First-principles data

When the silicon interstitial (Siᵢ) in As1 Ge1 Se1 [#52] is calculated with HSE (remark: a lower state may be missing; a charge may not be stable; this method missed its lab check), the charge-state transition level (4+/2+) referenced to the VBM is 0.08 eV.